Relaxed structures from a DFT study of an ordered monolayer of the phosphonic acid C11H25O3P (R-PO(OH)2 → RPO3H* + H*, R = undecyl, H* on a surface anion) on bare rutile TiO2(110)

They can include metastable forms, forms that only their symmetry keeps from distorting, and reference structures, such as a clean host or a free molecule. Many lattices were held, and may come from another functional. Learned potentials proposed many of the starting structures, and made any amorphous part.

A slab (22 C, 54 H, 32 O, 2 P and 12 Ti atoms), relaxed in rev-vdW-DF2 with the first 18 atoms held:
122
Lattice="4.7614 3.4867 0 -3.8299 5.23 0 0 0 48" pbc="T T F"
H -3.136 5.734 1
H -0.756 7.477 1
H -0.01 4.998 1.433
H 2.371 6.741 1.433
O -1.346 6.812 1.391
O 1.035 8.555 1.391
O -1.915 2.615 2.001
O 0.466 4.358 2.001
Ti 0 0 3.27
Ti 2.381 1.743 3.27
O 0.441 1.895 3.27
Ti -0.725 3.487 3.27
O 2.821 3.639 3.27
O -1.89 5.078 3.27
Ti 1.656 5.23 3.27
O 0.491 6.821 3.27
O -1.915 2.615 4.538
O 0.466 4.358 4.538
O 0.004 0.006 5.314
O -1.433 6.982 5.315
Ti -1.909 2.622 6.536
O -1.467 4.512 6.523
O 0.918 6.258 6.538
O 0.029 2.464 6.561
O 2.418 4.214 6.572
Ti 0.472 4.367 6.627
Ti -2.631 6.103 6.555
Ti -0.249 7.849 6.566
O -3.79 5.212 7.885
O -1.442 6.969 7.877
O -1.929 2.674 8.524
O 0.425 4.405 8.533
O 2.824 3.691 9.74
Ti -0.041 0.074 9.841
Ti 2.366 1.788 9.823
Ti -0.782 3.542 9.794
O 0.429 1.916 9.852
Ti 1.688 5.327 9.894
O 0.462 6.822 9.882
O -1.881 5.127 9.966
O -1.898 2.626 11.05
O 0.529 4.281 11.139
H 0.964 3.602 11.713
O 2.371 2.125 11.844
O 4.558 3.446 11.87
H -1.33 2.727 12.436
P -0.228 7.749 12.697
H -2.638 5.04 12.846
O 0.683 6.555 13.098
O -0.796 2.846 13.307
O -2.029 5.137 13.636
H 0.402 5.791 13.786
H 2.39 4.189 13.898
C 3.096 3.395 14.194
P -1.103 4.038 14.277
H 4.02 3.9 14.533
O 0.164 4.746 14.702
H 1.523 2.132 14.982
C 2.49 2.541 15.323
H 1.95 6.266 15.323
H -0.692 6.903 15.534
C -1.912 3.3 15.689
H -1.221 2.515 16.05
H 1.685 4.246 16.367
H -2.912 5.07 16.445
C 2.282 3.354 16.608
C -2.263 4.259 16.824
H 3.264 3.711 16.98
H -1.344 4.743 17.201
H 0.64 2.135 17.315
H 0.871 6.533 17.556
C 1.571 2.579 17.722
C 1.795 6.998 17.954
H 2.193 1.724 18.05
H 2.437 6.157 18.282
H 0.583 4.293 18.592
H 4.639 3.479 18.834
C 1.215 3.45 18.931
C 1.453 7.868 19.155
H 2.138 3.91 19.337
H -0.426 2.232 19.644
H -2.382 4.842 19.552
H -0.16 6.617 19.863
C 0.492 2.699 20.052
C 0.757 7.089 20.267
H 1.126 1.861 20.401
H 1.409 6.254 20.59
H -0.533 4.405 20.907
H 3.57 3.548 21.149
C 0.115 3.576 21.249
C 0.392 7.946 21.475
H 1.028 4.054 21.656
H -3.451 4.935 21.875
H -1.502 2.324 21.954
H -1.215 6.688 22.192
C -0.593 2.805 22.365
C -0.298 7.167 22.591
H 0.058 1.977 22.704
H 0.357 6.339 22.921
H -1.64 4.489 23.243
H 2.501 3.627 23.454
C -0.985 3.66 23.572
C 3.168 2.81 23.79
H -0.08 4.138 23.995
H 4.084 3.306 24.166
H 2.166 5.871 24.238
H 1.585 1.55 24.554
C -1.691 2.857 24.666
C 2.498 2.051 24.933
H -1.037 2.024 24.979
H -0.662 6.469 25.278
H -2.762 4.507 25.616
H 1.481 3.765 25.77
C -2.081 3.685 25.889
C 2.127 2.939 26.122
H -1.193 4.135 26.364
H 3.043 3.417 26.518
H 2.173 6.553 26.648
H 0.485 1.716 26.879
C 1.42 2.175 27.241
H -1.773 6.594 27.631
H 1.163 2.835 28.084

A slab (22 C, 54 H, 32 O, 2 P and 12 Ti atoms), relaxed in rev-vdW-DF2 with the first 18 atoms held:
122
Lattice="4.7614 3.4867 0 -3.8299 5.23 0 0 0 48" pbc="T T F"
H -3.136 5.734 1
H -0.756 7.477 1
H -0.01 4.998 1.433
H 2.371 6.741 1.433
O -1.346 6.812 1.391
O 1.035 8.555 1.391
O -1.915 2.615 2.001
O 0.466 4.358 2.001
Ti 0 0 3.27
Ti 2.381 1.743 3.27
O 0.441 1.895 3.27
Ti -0.725 3.487 3.27
O 2.821 3.639 3.27
O -1.89 5.078 3.27
Ti 1.656 5.23 3.27
O 0.491 6.821 3.27
O -1.915 2.615 4.538
O 0.466 4.358 4.538
O -3.802 5.216 5.298
O -1.421 6.959 5.298
O 0.037 2.459 6.541
O 2.42 4.202 6.531
Ti -2.631 6.085 6.545
Ti 0.485 4.344 6.556
O -1.449 4.492 6.57
Ti 2.854 6.088 6.554
O 0.929 6.234 6.56
Ti -0.25 7.828 6.59
O -3.809 5.226 7.854
O -1.435 6.976 7.851
O 2.858 6.058 8.547
O 0.513 4.333 8.552
Ti -0.704 3.451 9.68
O 2.849 3.637 9.806
O -1.864 5.054 9.831
O 0.532 6.784 9.762
O 0.461 1.868 9.875
Ti 1.679 5.196 9.94
Ti -1.431 6.939 9.856
Ti 0.958 8.674 9.859
O -1.883 2.615 11.106
O 0.457 4.334 11.117
O -1.246 7.053 11.772
O 0.848 8.529 11.85
H -1.529 2.702 12.068
H 0.221 4.03 12.061
P 3.477 2.721 12.694
H 0.571 0.937 13.217
O -0.652 3.283 13.208
O 2.702 3.9 13.268
H 1.312 6.567 13.704
H -0.325 5.917 13.861
C 0.278 6.834 13.982
O 0.703 1.293 14.139
H 1.85 3.756 14.284
P -0.017 2.682 14.457
O 1.086 3.595 15.063
H 2.755 5.304 15.426
C 0.178 7.341 15.44
H 3.354 2.992 15.496
C -1.205 2.483 15.779
H 1.168 7.686 15.782
H -1.65 3.489 15.892
H -1.339 5.918 15.981
H 0.301 5.402 16.407
C -0.374 6.276 16.391
H -0.143 1.036 17.013
C -0.648 2.012 17.128
H 0.117 2.726 17.484
H 2.522 2.403 17.794
H 2.231 4.663 17.776
C -0.598 6.783 17.813
C 2.983 5.383 18.152
H 2.462 6.357 18.222
H 0.351 7.184 18.223
H -2.076 5.294 18.335
C -1.129 5.696 18.749
H -0.417 4.848 18.764
H 3.992 4.005 19.486
C 3.437 4.961 19.547
H -0.609 2.222 19.945
H 1.555 4.062 20.11
H 1.733 1.784 20.164
C -1.373 6.177 20.179
C 2.266 4.81 20.516
H 1.707 5.764 20.565
H -0.432 6.595 20.59
H -2.821 4.656 20.695
H -1.156 4.249 21.139
C -1.886 5.082 21.113
H 3.256 3.451 21.879
C 2.679 4.396 21.926
H 3.37 5.156 22.342
H 0.944 1.169 22.505
H 0.806 3.456 22.457
C -2.15 5.572 22.536
C 1.494 4.219 22.873
H 0.915 5.161 22.916
H -1.22 6.007 22.951
H 1.175 7.526 23.057
H -1.922 3.658 23.523
C -2.66 4.481 23.478
H 2.505 2.881 24.236
C 1.907 3.811 24.286
H 2.58 4.584 24.705
H 0.148 0.58 24.836
H 0.064 2.816 24.818
C -2.945 4.989 24.891
C 0.728 3.6 25.233
H 0.119 4.523 25.275
H -2.022 5.435 25.309
H 0.369 6.943 25.443
C 1.301 7.387 25.831
H 2.037 6.574 25.939
H 1.806 2.32 26.6
C 1.149 3.208 26.65
H 1.088 7.784 26.837
H 1.765 4.02 27.081
H -0.639 2.077 27.177
C -0.039 2.917 27.566
H -0.706 3.792 27.643
H 0.287 2.652 28.584

A slab (22 C, 54 H, 32 O, 2 P and 12 Ti atoms), relaxed in rev-vdW-DF2 with the first 18 atoms held:
122
Lattice="4.7614 3.4867 0 -3.8299 5.23 0 0 0 48" pbc="T T F"
H -3.136 5.734 1
H -0.756 7.477 1
H -0.01 4.998 1.433
H 2.371 6.741 1.433
O -1.346 6.812 1.391
O 1.035 8.555 1.391
O -1.915 2.615 2.001
O 0.466 4.358 2.001
Ti 0 0 3.27
Ti 2.381 1.743 3.27
O 0.441 1.895 3.27
Ti -0.725 3.487 3.27
O 2.821 3.639 3.27
O -1.89 5.078 3.27
Ti 1.656 5.23 3.27
O 0.491 6.821 3.27
O -1.915 2.615 4.538
O 0.466 4.358 4.538
O -3.8 5.221 5.314
O -1.426 6.953 5.313
O 0.046 2.454 6.543
Ti -1.896 2.594 6.548
O 2.421 4.193 6.525
Ti -0.243 7.83 6.543
Ti 0.479 4.348 6.636
O -1.464 4.492 6.576
Ti -2.62 6.091 6.564
O 0.933 6.249 6.558
O 0.001 0.01 7.886
O -1.416 6.97 7.867
O 0.499 4.357 8.542
O 2.875 6.022 8.527
O 0.485 1.892 9.846
O -1.869 5.037 9.777
Ti 1.697 5.199 9.843
Ti -3.786 5.26 9.816
Ti -1.355 6.936 9.818
Ti -0.784 3.415 9.871
O 2.863 3.608 9.939
O 0.546 6.818 9.875
O 0.47 4.326 11.125
O 2.84 6.102 11.074
O -1.421 6.758 11.783
H 0.646 3.781 11.943
O 0.227 0.174 11.986
H 1.865 6.209 12.459
P 1.237 1.13 12.686
H 3.59 3.778 12.93
O 0.512 2.479 13.064
O 1.437 5.977 13.344
O 2.864 3.824 13.638
H -0.217 2.494 13.848
H -1.4 4.725 13.911
C -1.907 5.66 14.2
P 2.386 5.166 14.308
H -1.118 6.385 14.475
O -1.209 2.515 14.806
H 1.143 8.142 15.069
H 0.481 4.097 15.249
C -2.874 5.415 15.371
H 0.389 1.104 15.591
C 1.319 4.684 15.653
H 0.894 5.626 16.047
H 2.457 2.978 16.359
H -1.577 4.044 16.422
C -2.163 4.949 16.647
C 2.042 3.92 16.765
H -1.439 5.723 16.971
H 2.904 4.512 17.122
H 0.809 7.492 17.423
H 0.262 2.995 17.567
C -3.129 4.646 17.797
C 1.104 3.614 17.931
H 0.217 0.35 18.143
H 0.654 4.561 18.29
H -1.998 3.001 18.622
H 2.234 1.958 18.746
C -2.456 3.944 18.98
C 1.794 2.912 19.097
H -1.615 4.565 19.347
H 2.646 3.528 19.444
H 0.507 6.522 19.771
H -0.005 2.034 19.918
C 1.362 7.12 20.143
C 0.855 2.637 20.27
H 0.925 8.064 20.524
H 0.426 3.594 20.626
H 2.455 5.42 20.917
H -1.87 6.192 21.074
C 2.035 6.373 21.295
C 1.534 1.919 21.434
H -1.86 3.474 21.657
H 2.397 2.52 21.78
H 0.23 5.496 22.105
H -0.268 1.052 22.265
C 1.097 6.083 22.466
C 0.602 1.643 22.613
H 0.677 7.037 22.842
H 0.188 2.6 22.986
H 2.172 4.377 23.26
H -2.12 5.183 23.377
C 1.76 5.338 23.625
C -2.538 6.135 23.759
H 2.631 5.92 23.986
H -1.667 6.728 24.1
H -0.05 4.477 24.431
H 4.268 3.511 24.607
C 0.808 5.073 24.792
C 0.38 0.613 24.949
H 0.382 6.035 25.134
H -0.033 1.564 25.339
H 1.879 3.384 25.665
H -2.329 4.149 25.691
C 1.466 4.36 25.971
C -2.75 5.094 26.085
H 2.298 4.956 26.382
H -1.885 5.688 26.435
H 0.749 4.18 26.788
H 0.227 7.664 26.948
C 1.086 8.278 27.264
H -0.248 0.491 27.699
H 1.612 7.733 28.063

A slab (22 C, 56 H, 45 O, 2 P and 18 Ti atoms), relaxed in rev-vdW-DF2 with the first 27 atoms held:
143
Lattice="-8.5913 1.7433 0 1.4492 -6.9734 0 0 0 48" pbc="T T F"
H -6.449 -4.726 1
H -4.068 -2.983 1
H -1.687 -1.239 1
H -3.322 -5.462 1.433
H -0.941 -3.719 1.433
O -4.658 -3.648 1.391
O -2.277 -1.905 1.391
H -7.152 -0.232 1.433
O -8.488 1.582 1.391
O -0.466 -4.358 2.001
O -6.676 -0.872 2.001
O -4.296 0.872 2.001
O -5.202 -5.382 3.27
Ti -1.656 -5.23 3.27
O -2.821 -3.639 3.27
Ti -4.761 -3.487 3.27
Ti 0.725 -3.487 3.27
O -6.701 -3.335 3.27
O -0.441 -1.895 3.27
Ti -2.381 -1.743 3.27
O -4.321 -1.591 3.27
Ti -5.486 0 3.27
Ti 0 0 3.27
O -1.94 0.152 3.27
O -0.466 -4.358 4.538
O -6.676 -0.872 4.538
O -4.296 0.872 4.538
O -7.136 -5.227 5.315
O -4.748 -3.482 5.312
O -2.367 -1.741 5.315
Ti -5.942 -4.361 6.519
O -2.397 -4.205 6.543
Ti -3.548 -2.592 6.538
O -0.02 -2.466 6.537
O -6.223 1.03 6.532
O -0.896 -6.256 6.565
Ti -2.837 -6.088 6.623
Ti -0.458 -4.365 6.57
O -7.106 -2.769 6.568
O -4.726 -1.025 6.568
Ti -6.665 -0.863 6.618
Ti -1.171 -0.881 6.583
O -4.75 -3.501 7.875
O -2.364 -1.752 7.875
O -8.557 1.715 7.88
O -2.869 -6.061 8.549
O -0.486 -4.337 8.525
O -6.687 -0.804 8.533
Ti 1.43 -6.965 9.809
Ti 0.691 -3.468 9.76
Ti -4.789 -3.447 9.758
O -6.738 -3.342 9.801
Ti -2.429 -1.721 9.84
O -4.322 -1.549 9.803
O -1.929 0.184 9.81
O -2.857 -3.603 9.937
O -0.444 -1.895 9.852
Ti -5.425 0.115 9.897
O -5.212 -5.354 9.978
Ti -1.604 -5.186 9.982
O -2.825 -6.07 11.127
O -0.435 -4.308 11.084
O -6.609 -0.947 11.133
H -6.123 -1.65 11.634
O -5.017 -3.182 11.806
O -2.353 -1.537 11.858
O -0.17 -0.219 11.936
H -2.964 -5.091 12.336
H -0.389 -3.301 12.316
P -1.089 -1.239 12.679
H -6.203 -5.112 12.899
O -0.337 -2.578 13.036
O -3.077 -4.365 13.059
P -4.515 -3.756 13.126
O -5.497 -4.878 13.624
H -0.312 -5.471 13.818
H -4.057 -1.582 13.816
H -3.235 0.55 14.006
H -6.626 -2.07 14.118
C -4.48 -2.453 14.347
C -1.415 -0.586 14.325
C -0.777 -6.267 14.427
H -0.414 -0.451 14.775
C -5.866 -2.121 14.92
H -1.9 -1.401 14.889
H -5.714 0.033 14.938
H -3.782 -2.731 15.151
H -1.508 -3.79 15.467
H -6.18 -2.936 15.597
H -2.843 -4.92 15.724
C -5.841 -0.788 15.669
C -0.893 -5.816 15.889
H -7.993 -0.639 15.855
C -1.842 -4.637 16.098
H 0.115 -5.558 16.27
H -4.958 -0.757 16.337
H -5.636 -5.355 16.4
C -7.098 -0.54 16.499
H -2.691 0.303 16.503
H -2.66 -2.193 17.11
C -7.088 0.829 17.178
H -7.185 -1.331 17.272
H -3.956 -3.379 17.353
C -1.961 -4.187 17.556
H -0.623 -0.798 17.583
C -2.969 -3.052 17.74
H -6.139 0.948 17.738
H -0.969 -3.866 17.932
H -6.772 -3.761 18.059
C -8.259 1.051 18.133
H -2.264 -5.05 18.183
H -3.809 -0.581 18.618
C -6.77 -4.561 18.827
H -5.122 -1.741 18.859
H -8.261 0.25 18.9
H -0.296 -6.198 19.248
C -3.145 -2.558 19.176
C -4.149 -1.409 19.273
H -5.81 -4.456 19.371
H -2.167 -2.23 19.578
H 0.714 -3.917 19.683
C 0.661 -6.077 19.793
H -3.478 -3.396 19.821
H -3.575 -5.889 20.036
H -6.335 -0.067 20.312
C 0.689 -4.704 20.464
H -0.778 0.109 20.572
C -4.364 -0.866 20.685
C -5.37 0.287 20.721
H -1.436 -4.56 20.804
H -6.96 -2.85 21.036
H -3.396 -0.525 21.102
H -0.431 -2.275 21.301
H -4.713 -1.682 21.348
C -0.503 -4.454 21.387
H -4.882 -5.288 22.101
C -0.466 -3.08 22.055
C -5.587 0.872 22.115
H -0.534 -5.244 22.162
H -3.199 -5.692 22.525
H 0.426 -2.972 22.693
H -1.354 -2.908 22.684
H -5.949 0.103 22.817

A slab (22 C, 56 H, 45 O, 2 P and 18 Ti atoms), relaxed in rev-vdW-DF2 with the first 27 atoms held:
143
Lattice="-8.5913 1.7433 0 1.4492 -6.9734 0 0 0 48" pbc="T T F"
H -6.449 -4.726 1
H -4.068 -2.983 1
H -1.687 -1.239 1
H -3.322 -5.462 1.433
H -0.941 -3.719 1.433
O -4.658 -3.648 1.391
O -2.277 -1.905 1.391
H -7.152 -0.232 1.433
O -8.488 1.582 1.391
O -0.466 -4.358 2.001
O -6.676 -0.872 2.001
O -4.296 0.872 2.001
O -5.202 -5.382 3.27
Ti -1.656 -5.23 3.27
O -2.821 -3.639 3.27
Ti -4.761 -3.487 3.27
Ti 0.725 -3.487 3.27
O -6.701 -3.335 3.27
O -0.441 -1.895 3.27
Ti -2.381 -1.743 3.27
O -4.321 -1.591 3.27
Ti -5.486 0 3.27
Ti 0 0 3.27
O -1.94 0.152 3.27
O -0.466 -4.358 4.538
O -6.676 -0.872 4.538
O -4.296 0.872 4.538
O -4.745 -3.491 5.304
O -2.36 -1.746 5.307
O -8.579 1.739 5.31
Ti -5.956 -4.371 6.544
O -2.389 -4.213 6.549
Ti -3.546 -2.617 6.518
O -6.22 1.02 6.539
O -0.898 -6.259 6.555
Ti -0.455 -4.367 6.554
O -7.1 -2.766 6.552
O -0.014 -2.472 6.551
O -4.728 -1.028 6.554
Ti -6.66 -0.867 6.592
Ti -1.169 -0.876 6.597
Ti -4.289 0.865 6.605
O -4.739 -3.5 7.859
O -2.37 -1.755 7.864
O -8.568 1.736 7.868
O -2.866 -6.092 8.549
O -0.448 -4.367 8.526
O -6.665 -0.831 8.545
Ti -7.837 -1.724 9.722
Ti -1.681 -5.27 9.813
O -2.805 -3.637 9.82
Ti -4.759 -3.466 9.757
O -6.685 -3.316 9.812
Ti -2.366 -1.741 9.823
O -4.323 -1.571 9.814
O -1.953 0.15 9.814
O -5.202 -5.362 9.925
Ti -7.138 -5.208 9.883
O -0.439 -1.891 9.86
Ti -5.449 0.025 10.015
O -2.819 -6.057 11.114
O -0.423 -4.347 11.09
O -6.694 -0.896 11.128
O 1.322 -6.92 11.796
H -0.708 -3.908 11.923
O -4.615 -3.342 11.87
O -2.525 -1.854 11.87
H -7.266 -0.677 12.049
H -2.67 -4.981 12.351
P -3.346 -2.895 12.641
H -5.213 -4.444 12.82
O -2.473 -4.194 12.961
O -8.115 -0.375 13.067
P -8.288 1.138 13.125
O -5.461 -5.154 13.505
H 0.452 -4.993 13.821
H -5.652 -1.319 13.9
H -4.243 -0.253 13.92
H -1.877 -0.406 13.959
C -3.783 -2.352 14.295
C -4.696 -1.13 14.42
C -0.894 -0.126 14.371
C 0.575 -5.607 14.731
H -4.261 -3.237 14.755
H -2.83 -2.203 14.832
H -7.033 -3.6 15.163
H -1.515 -5.516 15.271
H -0.71 -0.746 15.266
H -0.667 -3.165 15.365
H -4.022 -5.72 15.549
H -6.853 0.165 15.604
C -0.535 -5.289 15.733
C -4.96 -0.813 15.897
C -5.886 0.384 16.092
C -0.544 -3.845 16.23
H -5.399 -1.707 16.384
H -3.996 -0.627 16.409
H -0.436 -5.967 16.605
H 0.44 -3.599 16.677
H -2.63 -3.85 16.813
H -1.85 -1.469 17.027
H -5.148 -4.139 17.124
H -6.56 -5.202 17.17
C -1.646 -3.612 17.265
C -6.131 0.767 17.549
C -5.599 -4.988 17.677
C -1.681 -2.199 17.843
H -5.166 0.979 18.049
H -1.516 -4.336 18.094
H -6.578 -0.09 18.091
H -0.691 -1.952 18.271
H -3.751 -2.248 18.473
H -6.327 -2.495 18.649
H 0.848 -5.297 18.675
H -2.933 0.132 18.656
C -2.761 -2.007 18.908
C -5.879 -4.557 19.116
C -6.793 -3.335 19.202
C -2.792 -0.592 19.484
H -4.923 -4.337 19.629
H -2.603 -2.735 19.729
H -7.788 1.575 19.671
H -1.805 -0.356 19.929
H -0.351 -3.625 20.125
H -7.526 -0.827 20.148
H -4.867 -0.645 20.09
H -2.655 -5.229 20.187
C -3.887 -0.375 20.528
C -7.101 -2.888 20.63
C 0.577 -3.406 20.685
C -2.496 -5.911 21.045
H 1.017 -5.468 21.183
H -6.155 -2.668 21.162
H -3.729 -1.068 21.378
H -1.513 -5.637 21.471
H -6.033 1.042 21.674
C -3.591 -5.687 22.086
C 0.225 -2.965 22.104
H -0.425 -2.075 22.102
H -3.62 -4.64 22.427
H -0.306 -3.765 22.648
H -7.46 -0.973 22.68
H -4.88 0.649 22.971

A slab (22 C, 56 H, 45 O, 2 P and 18 Ti atoms), relaxed in rev-vdW-DF2 with the first 27 atoms held:
143
Lattice="-8.5913 1.7433 0 1.4492 -6.9734 0 0 0 48" pbc="T T F"
H -6.449 -4.726 1
H -4.068 -2.983 1
H -1.687 -1.239 1
H -3.322 -5.462 1.433
H -0.941 -3.719 1.433
O -4.658 -3.648 1.391
O -2.277 -1.905 1.391
H -7.152 -0.232 1.433
O -8.488 1.582 1.391
O -0.466 -4.358 2.001
O -6.676 -0.872 2.001
O -4.296 0.872 2.001
O -5.202 -5.382 3.27
Ti -1.656 -5.23 3.27
O -2.821 -3.639 3.27
Ti -4.761 -3.487 3.27
Ti 0.725 -3.487 3.27
O -6.701 -3.335 3.27
O -0.441 -1.895 3.27
Ti -2.381 -1.743 3.27
O -4.321 -1.591 3.27
Ti -5.486 0 3.27
Ti 0 0 3.27
O -1.94 0.152 3.27
O -0.466 -4.358 4.538
O -6.676 -0.872 4.538
O -4.296 0.872 4.538
O -4.745 -3.493 5.303
O -2.358 -1.748 5.306
O -8.578 1.737 5.311
Ti -5.952 -4.37 6.549
Ti -0.452 -4.367 6.549
Ti -3.542 -2.615 6.513
O -6.218 1.018 6.541
O -0.898 -6.26 6.553
O -2.388 -4.215 6.551
O -7.1 -2.767 6.55
O -0.013 -2.474 6.553
O -4.727 -1.028 6.553
Ti -6.655 -0.866 6.587
Ti -1.162 -0.873 6.599
Ti -4.285 0.866 6.609
O -4.74 -3.501 7.859
O -2.372 -1.755 7.859
O -8.567 1.734 7.869
O -0.448 -4.376 8.526
O -6.659 -0.834 8.545
O -2.861 -6.096 8.554
Ti -7.839 -1.733 9.703
Ti -1.678 -5.268 9.831
O -2.806 -3.642 9.816
Ti -4.756 -3.463 9.757
O -6.686 -3.324 9.813
O -0.435 -1.897 9.846
Ti -2.359 -1.74 9.817
O -4.324 -1.575 9.808
O -1.948 0.149 9.819
O -5.197 -5.367 9.925
Ti -7.132 -5.213 9.895
Ti -5.442 0.027 10.009
O -2.818 -6.06 11.118
O -0.419 -4.341 11.093
O -6.688 -0.913 11.126
O -2.522 -1.852 11.842
O -0.116 0.019 11.806
H -0.659 -3.884 11.931
O -4.619 -3.343 11.876
H -7.236 -0.735 12.019
H -2.676 -4.961 12.377
P -3.349 -2.875 12.632
H -5.143 -4.559 12.794
O -2.485 -4.172 12.981
O 0.401 -2.184 13.084
P -8.264 1.075 13.123
O -5.362 -5.328 13.418
H -3.991 -0.156 13.738
H -7.475 -3.192 13.945
H -5.511 -1.021 13.977
H -1.79 -0.09 13.981
C -3.742 -2.255 14.266
C -4.483 -0.919 14.368
C -0.773 -0.045 14.407
C 1.028 -5.585 14.836
H -4.311 -3.064 14.761
H -2.767 -2.202 14.786
H -0.955 -4.831 15.257
H -6.569 -3.85 15.32
H -0.736 -0.735 15.268
H -3.27 -5.329 15.388
H -7.839 -1.23 15.576
C -0.001 -4.985 15.796
C -4.509 -0.459 15.83
H -6.238 0.838 15.763
C -5.176 0.894 16.06
H -3.466 -0.414 16.203
C 0.472 -3.66 16.397
H -5.015 -1.23 16.442
H -0.211 -5.704 16.613
H -1.476 -2.763 16.689
H -7.197 -2.095 16.986
H -3.752 -3.493 17.077
H -8.293 0.732 17.204
C -0.574 -2.994 17.292
H -5.308 -4.251 17.443
C -3.622 -5.607 17.509
C -4.241 -4.229 17.743
H -2.556 -5.58 17.809
C -0.076 -1.718 17.971
H -0.911 -3.712 18.066
H -2.032 -0.819 18.195
H -5.558 0.628 18.174
H -7.79 -0.215 18.604
H 1.107 -5.996 18.655
H -4.247 -1.629 18.746
C -1.141 -1.025 18.822
H -5.808 -2.38 19.098
C -4.131 -3.743 19.188
C -4.745 -2.361 19.41
C 0.791 -6.694 19.455
H -3.063 -3.72 19.479
H -1.483 -1.717 19.616
H -1.183 -5.852 19.745
H -4.616 -4.475 19.862
H -6.893 -5.15 20.059
H 0.447 -3.988 20.073
C -0.259 -6.012 20.334
H -4.798 0.238 20.411
H -6.353 -0.538 20.732
C 0.211 -4.674 20.908
C -4.654 -1.87 20.855
C -5.298 -0.498 21.066
H -3.591 -1.824 21.162
H -1.989 0.283 21.163
H -1.771 -3.856 21.325
H -7.429 -3.085 21.451
H -5.132 -2.61 21.526
C -0.81 -4.021 21.839
H -0.454 -3.046 22.21
C -5.236 -0.018 22.515
H -5.686 0.981 22.631
H -1.012 -4.66 22.715
H -4.193 0.043 22.867
H -5.773 -0.71 23.186

A slab (11 C, 29 H, 29 O, 1 P and 12 Ti atoms), relaxed in rev-vdW-DF2 with the first 18 atoms held:
82
Lattice="4.7614 3.4867 0 -3.8299 5.23 0 0 0 48" pbc="T T F"
H -3.136 5.734 1
H -0.756 7.477 1
H -0.01 4.998 1.433
H 2.371 6.741 1.433
O -1.346 6.812 1.391
O 1.035 8.555 1.391
O -1.915 2.615 2.001
O 0.466 4.358 2.001
Ti 0 0 3.27
Ti 2.381 1.743 3.27
O 0.441 1.895 3.27
Ti -0.725 3.487 3.27
O 2.821 3.639 3.27
O -1.89 5.078 3.27
Ti 1.656 5.23 3.27
O 0.491 6.821 3.27
O -1.915 2.615 4.538
O 0.466 4.358 4.538
O -3.798 5.215 5.316
O -1.426 6.944 5.313
O 0.043 2.446 6.547
O 2.43 4.193 6.519
Ti 0.493 4.34 6.525
O -1.441 4.503 6.589
Ti -2.618 6.085 6.552
O 0.917 6.23 6.566
Ti -0.251 7.821 6.558
Ti -1.898 2.598 6.668
O 2.382 1.781 7.886
O 0.952 8.677 7.869
O 0.566 4.311 8.53
O 2.862 6.047 8.551
O -1.809 5.058 9.736
Ti -0.615 3.48 9.767
Ti -3.756 5.16 9.779
O 0.406 1.823 9.86
O 0.508 6.766 9.893
Ti -1.397 6.944 9.86
O 2.909 3.628 9.963
Ti 1.66 5.116 9.953
O 0.478 4.292 11.043
O -1.909 2.684 11.234
H -2.429 3.427 11.652
O 2.165 1.656 11.827
O -3.393 4.998 11.839
H -0.785 2.15 12.397
P 1.061 0.94 12.638
O -0.093 1.918 13.097
H -0.355 4.612 13.166
H 0.014 6.212 13.79
C -0.53 5.279 14.026
C -2.025 5.597 14.17
H 1.739 3.718 14.308
H -2.598 4.709 14.493
H -2.194 6.379 14.931
H 2.088 5.296 15.016
C 1.537 4.35 15.194
C 0.039 4.633 15.287
H -0.496 3.682 15.477
H -0.069 7.916 15.527
H 4.136 4.28 16.19
H -0.161 5.28 16.164
C 3.568 3.351 16.393
C 2.079 3.677 16.455
H 1.507 2.746 16.647
H 1.973 6.968 16.745
H 1.885 4.328 17.33
H -2.445 5.08 17.416
C -2.996 4.139 17.612
C 0.268 7.926 17.669
H -0.768 2.527 17.9
H -0.29 6.987 17.86
H 3.888 3.355 18.533
H -0.395 4.12 18.558
C -0.941 3.182 18.774
C -2.436 3.489 18.878
H 1.771 6.039 19.088
H -2.619 4.152 19.745
H 0.711 2.303 19.906
C -0.361 2.53 20.027
H -0.88 1.585 20.26
H -0.467 3.19 20.904

A slab (11 C, 29 H, 29 O, 1 P and 12 Ti atoms), relaxed in rev-vdW-DF2 with the first 18 atoms held:
82
Lattice="4.7614 3.4867 0 -3.8299 5.23 0 0 0 48" pbc="T T F"
H -3.136 5.734 1
H -0.756 7.477 1
H -0.01 4.998 1.433
H 2.371 6.741 1.433
O -1.346 6.812 1.391
O 1.035 8.555 1.391
O -1.915 2.615 2.001
O 0.466 4.358 2.001
Ti 0 0 3.27
Ti 2.381 1.743 3.27
O 0.441 1.895 3.27
Ti -0.725 3.487 3.27
O 2.821 3.639 3.27
O -1.89 5.078 3.27
Ti 1.656 5.23 3.27
O 0.491 6.821 3.27
O -1.915 2.615 4.538
O 0.466 4.358 4.538
O -3.819 5.225 5.318
O -1.428 6.979 5.314
Ti 0.469 4.361 6.527
O -1.466 4.505 6.531
O 0.05 2.47 6.553
O 2.405 4.195 6.576
Ti -2.615 6.103 6.55
O 0.923 6.253 6.56
Ti -0.247 7.84 6.561
Ti -1.896 2.611 6.668
O 0.011 0.031 7.872
O -1.415 6.923 7.887
O 0.403 4.385 8.53
O -1.89 2.643 8.551
O 2.775 3.64 9.742
Ti 4.72 3.539 9.781
Ti 1.581 5.217 9.769
Ti 2.363 1.753 9.86
O 0.462 1.933 9.897
O 0.564 6.876 9.86
Ti -0.695 3.582 9.953
O -1.943 5.069 9.96
O 0.485 4.409 11.042
O 2.876 6.014 11.235
H 3.395 5.273 11.656
O 4.36 3.701 11.845
O -1.196 7.039 11.823
H 1.745 6.554 12.412
P -0.101 7.76 12.641
H 1.312 4.092 13.134
O 1.052 6.784 13.109
H 0.932 2.493 13.753
C 1.473 3.425 13.997
C 2.966 3.106 14.163
H -0.8 4.985 14.243
H 3.534 3.994 14.493
H 3.123 2.325 14.927
H -1.161 3.413 14.959
C -0.609 4.358 15.135
C 0.888 4.073 15.247
H 0.992 0.801 15.446
H 1.42 5.024 15.443
H 1.074 3.428 16.128
H -3.214 4.439 16.113
C -2.648 5.369 16.315
C -1.159 5.042 16.387
H -0.587 5.973 16.577
H -1.044 1.771 16.675
H 3.361 3.656 17.334
H -0.971 4.397 17.268
C 3.919 4.592 17.537
C 0.652 0.794 17.592
H 1.217 1.727 17.789
H 1.718 6.241 17.831
H 1.315 4.643 18.46
H -2.973 5.359 18.453
C 1.873 5.569 18.696
C 3.363 5.237 18.806
H -0.831 2.676 19.03
H 3.529 4.562 19.667
H 0.225 6.457 19.825
C 1.291 6.208 19.955
H 1.824 7.139 20.211
H 1.375 5.531 20.82
